Calculated properties

| Crystal | Space group | Case | Method | Remark | Defect formation energy [eV] |
|---|---|---|---|---|---|
| CoNiB | Fmmm, no. 69 | neutral Ni vacancy defect, in-plane biaxial strain of -2.4%, (100)-oriented ({001} in the tetragonal setting), supercell size 24 atoms, elemental reference states | MS2 | doubtful: it includes the strain energy of another functional's geometry | 1.3 |